BiIn$_{2}$Hg$_{4}$Sr$_{2}$Sb (Cm) was studied in DFT-LDA (remark: doubtful: it includes the strain energy of another functional's geometry), where its mixing enthalpy with respect to C2/m SrHg$_{2}$InBi and C2/m SrHg$_{2}$InSb equals 1.001 meV atom⁻¹.